Calculated properties

Task: estimate the r2SCAN meta-GGA result for Bi migration by the vacancy mechanism in TaN (P-6m2) (on N's site, paired with a vacancy of N) (remark: a structure wasn't relaxed in its final electronic state).
Answer: Bader charge on Bi in the most stable configuration -0.78 e, magnetic moment of Bi in the lowest-energy state 0 Bohr magnetons, ΔV_rel (ground state) 24.7 Å^3, minimum Bi-Ta distance in the ground state 2.47 Å and minimum Bi-N distance in the ground state 3.00 Å

Q: What does RPBE ΔSCF on r2SCAN+rVV10 geometries give for a surface Mo atom (bonded to 2 O and 10 Mo, and to O of the adsorbate; 1.1 Å below the adsorbate-free surface's top heavy atom) beside the adsorbed product of the step MoO2Cl2 → MoO2Cl* + Cl* on Mo(110) with one threefold-site O atom per two top-layer Mo atoms (2×1 periodicity) (adsorbed at an areal density of 0.89/nm²) (remark: its lab check passed, but had no case like this; the product may have lower forms)?
A: The Mo 3d5/2 binding energy (referenced to the Fermi level, calibrated to one measured line) is 228.38 eV and the Mo 3d5/2 binding energy shift relative to the substrate peak is 0.49 eV.

Q: What does r2SCAN on r2SCAN+rVV10 geometries give for a free-standing (010) film of 6 cation layers cut from non-polar orthorhombic (Pbcn) ZrO2 (indexed on a 5.0 × 5.6 × 5.2 Å cell, bare) (remark: not checked against measurements; the Pbcn crystal isn't quite a minimum; it may have no barrier to the lower form; only metastable)?
A: The E_surf (mean of both faces) is 2.59 J/m^2 and the energy difference E − E_m (m: bulk monoclinic P21/c phase) is 829.1 meV per cation.

Q: What does PBEsol at r2SCAN's lattice give for a nearest-neighbor La_Zr–P_Si pair in zircon (ZrSiO4) (charge state -2, C1 symmetry)?
A: The average distance between the defect P atom and 3 neighboring O atoms is 1.578 Å.

Q: What does r2SCAN+rVV10 give for the band of the antisymmetric deformation of CH3 bonded to N (the lower in wavenumber of 2 such; one mode per cell) at the reacting site after the step NMe2* → MeN=CH2* + H* (earlier: NMe2 is adsorbed alone) on clean Ru(0001) (cell area 1.0 nm²) (remark: such values missed their lab check in r2SCAN+rVV10; the product may have lower forms)?
A: The vibrational frequency in the harmonic approximation is 1422 cm⁻¹ and the ν̃_harm with H replaced by ²H is 1023 cm⁻¹.

Q: What does RPBE ΔSCF on r2SCAN+rVV10 geometries give for a B atom (in BH2; bonded to 2 H, and to 3 Co of the surface) of the adsorbed product of the step BH3 → BH2* + H* on bare Co(0001) (coverage 1.19 per nm²) (remark: its lab check passed, but had no case like this; the product may have lower forms)?
A: The B 1s binding energy (referenced to the Fermi level, calibrated to one measured line) is 188.47 eV.

Task: estimate the DFT (PBEsol) result for wz-ZnO with a cation-site Cd concentration of 8.33% ((0001) thin film under -3% biaxial strain, one quasirandom Zn44Cd4O48 supercell) (remark: not checked against measurements; the gap is narrow, which makes responses unsure).
Answer: piezoelectrically stiffened longitudinal sound velocity along the c axis 6.74 km s⁻¹

Task: estimate the PBEsol (partly with r2SCAN force constants) + T-matrix and Boltzmann transport result for Y on In's site in ZnInGaO4 (R3m) (ordered model, neutral, 1e20 defects/cm³) (remark: the same calculation in r2SCAN missed its lab check; the real, disordered material conducts heat much less well).
Answer: average phonon-defect scattering rate at 2 THz due to force-constant changes only 1.2 ns⁻¹ and average phonon-defect scattering rate at 3 THz due to force-constant changes only 9.7 ns⁻¹

Task: estimate the r2SCAN with HSE06 band edges result for the Pd_Zr defect in ordered Hf0.5Zr0.5O2 (P-1) (alloy with an ordered atomic arrangement) (remark: a charge may not be stable; such peaks were too low in GaN).
Answer: free-to-bound emission peak (radiative electron capture, initial q = -1) 0.93 eV

Q: What does DFT-LDA give for Ga-doped tetragonal (P42/nmc) ZrO2 with Ga on 6.25% of cation sites and compensating vacancies on 1.56% of O sites (in-plane cell vectors of the polar phase's (001) plane scaled by -2% biaxial strain, own orientation of lowest energy, one special quasi-random Zr30Ga2O63 cell) (remark: the same calculation in r2SCAN+rVV10 missed its lab check)?
A: The film energy relative to the polar orthorhombic phase (Pca2_1) film is -33.5 meV per formula unit.

Task: estimate the PBEsol on r2SCAN+rVV10 geometries result for an isolated slab with 6 metal-atom layers built from bulk ferroelectric Pca21 ZrO2 in the (010) orientation (polar axis [001], bare (2×1) slab, 2 Gd on Zr sites and 1 oxygen vacancy per 54 Å², dopants in the topmost cation layer) (remark: not checked against measurements).
Answer: dissolution energy of bixbyite Gd2O3 with displaced host cations forming monoclinic ZrO2 -0.051 eV per Gd and vacuum-level offset of the doped film minus that of the undoped film (dopant-side face relative to the opposite face) -1.50 eV

Task: estimate the ωB97M-V//ωB97X-D3(BJ) result for the gas-phase dissociative ionization e⁻ + SbH2(NEt2) → SbH2 + NEt2⁺ (rearranged) + 2 e⁻ (remark: not checked against measurements).
Answer: thermochemical reaction threshold ΔE(0 K) 7.05 eV

Task: estimate the PBE0-D3(BJ) on a saddle from the learned potential OrbMol-v2 result for the bimolecular oxidative-addition reaction between Mo(CH2CHCHCH2)2(g) and HCl(g) producing MoH(CH2CHCHCH2)2Cl(g) (remark: not checked against measurements; DFT didn't confirm this saddle).
Answer: triplet-path TS energy relative to the isolated reactants (electronic, no ZPE) 1.1 kJ/mol

Task: estimate the LAK on r2SCAN geometries result for silicon (space group Fd-3m) with a substitutional beryllium concentration of 1.5×10²¹ atoms/cm³ (3.12 at.%) (periodically repeated neutral dopants, lattice constants fixed at the undoped r2SCAN values, no SOC) (remark: the same calculation in HSE06 missed its lab check).
Answer: theoretical ΔE_g on doping (host-like band edges) -0.155 eV

Q: What does r2SCAN meta-GGA give for a freestanding 3.11 nm (111) film of Ir (Fm-3m) (slab of 14 atomic layers, ordered F adlayer (7.8 atoms/nm²) on the top surface)?
A: The adsorption height of F relative to the highest film atom is 1.93 Å and the d_min(F_ads–Ir) is 1.93 Å.

Task: estimate the ωB97X-D3(BJ) result for the product-side complex on the gas-phase ligand-exchange pathway from Al(CH3)2Cl + SiH2I2 to Al(CH3)2I + SiH2ClI (singlet state).
Answer: ΔS(298 K, 1 bar) relative to separated reactants -163.5 J/(mol K) and Hirshfeld charge of the first reactant fragment 0.04 e

Task: estimate the RPBE ΔSCF on r2SCAN+rVV10 geometries result for an N atom (bonded to 2 C and Si) of intact adsorbed SiH3(NiPr2) on bare (001) surface of C54-TiSi2 (adsorbed at an areal density of 0.64/nm²) (remark: its lab check passed, but had no case like this; the thin slab distorts; the surface is metastable, as it has a lower form; a bond of the surface opens).
Answer: N 1s binding energy (referenced to the Fermi level, calibrated to one measured line) 398.01 eV

Q: What does HSE06 on r2SCAN geometries give for an In atom (neighbours O at 2.04, 2.07, 2.19, 2.19 and 2.30 Å; nearest metal In at 3.01 Å; 3.29 Å from the defect) at an O vacancy (charge +2; the missing O was bonded to 3 In; nearest metals In at 2.3 Å, In at 2.4 Å, In at 3.3 Å, In at 3.4 Å and In at 4.0 Å) in amorphous In2O3 (remark: such values missed their lab check, which had only other elements; a learned potential made the glass; includes a lasting rearrangement of the glass)?
A: The ¹¹⁵In quadrupolar coupling constant C_Q is 302 MHz and the electric-field-gradient (EFG) asymmetry η is 0.83.

Task: estimate the r2SCAN+rVV10 result for the etch reaction Fe(s) + 2 HCl(g) + N2H4(g) → FeCl2(N2H4)(g) + H2(g) of solid Fe (Im-3m).
Answer: energy of the overall reaction per atom removed -0.78 eV

Task: estimate the LAK on r2SCAN geometries result for an H atom (of a hydroxyl; nearest O at 1.001 and 1.61 Å; its O has Ga at 1.90 Å (which has 4 O), Ga at 2.01 Å (5 O)) at interstitial H (charge -1; as a hydroxyl; nearest metals Ga at 2.3 Å, Ga at 2.4 Å, Ga at 2.6 Å, Zn at 2.7 Å and Ga at 3.1 Å) in amorphous gallium-zinc oxide (5:1 Ga:Zn) (remark: such values missed their lab check, which had only other elements; a learned potential made the glass; metals trap two of the electrons).
Answer: C_Q (e²qQ/h) of ²H 0.183 MHz and electric-field-gradient (EFG) asymmetry η 0.11

Task: estimate the DFT-LDA result for a bilayer of GaSe-type Ga2SSe (Se-Ga-Ga-S from the bottom) on SnS2 sliding from AbC AbbA to AbC BccB stacking (stacking order: bottom → top, anions: uppercase, in-plane lattices: strained to match) (remark: not checked against measurements).
Answer: lattice constant 3.620 Å, change in the electrostatic potential offset (upper vacuum plateau minus lower) 6.8 mV, out-of-plane 2D switchable polarisation (magnitude of ΔP_z/2) 0.030 pC/m, ΔE_s per unit cell, starting from AbC AbbA stacking 17.17 meV per unit cell, ΔE_slide/A out of AbC AbbA stacking 1.513 meV/Å² and ΔE_slide out of AbC BccB stacking 16.35 meV per unit cell

Q: What does TASK on r2SCAN geometries give for 4H-SiC (P63mc) with Mn on 6.25% of the Si sites (3.0×10²¹ cm⁻³) (periodic array of neutral dopants, site beside 4 C (quasi-cubic), at the undoped r2SCAN lattice, site symmetry 3m, no spin-orbit coupling) (remark: not checked against measurements; another form is close in energy, and other methods may prefer it)?
A: The theoretical mean position of the third-lowest in-gap impurity band in the majority-spin channel above E_v is 1.94 eV, the theoretical bottom of the third-lowest majority-spin impurity band in the gap (above the valence band edge) is 1.67 eV, the theoretical top of the third-lowest majority-spin impurity band in the gap (above the valence band edge) is 2.22 eV, the filling fraction of the third-lowest majority-spin impurity band inside the gap is 0.0 %, the share on Mn of the third-lowest majority-spin impurity band in the gap is 41 % and the share on Mn's neighbors of the third-lowest majority-spin impurity band in the gap is 40 %.

Q: What does ωB97X-D3(BJ) give for the protonolysis reaction Ga(CH3)3 + CH3C(O)OH → Ga(CH3C(O)O)(CH3)2 + CH4 in the gas phase?
A: The molar reaction entropy Δ_rS at T = 298 K and p = 1 bar is -43.5 J/(mol K) and the zero-point vibrational energy contribution to the heat of reaction is 0.1 kJ/mol.

Task: estimate the RPBE on rescaled r2SCAN geometries result for a freestanding 1.13 nm (11-20) film of MoP (P-6m2) (slab of 7 atomic layers, ordered Cl adlayer (5.6 atoms/nm²) on the top surface) (remark: not checked against measurements; the adsorbed atoms are so close that they probably repel and overlap).
Answer: E_ads per Cl atom (vs. ½ Cl2, negative = exothermic, ZPE excluded) -2.20 eV